crystal; symmetry; theory; remark; magnetic moment [Bohr magnetons per atom]
CrNi2Al3; P4/mmm; DFT-PBEsol; not the ground state; 0.00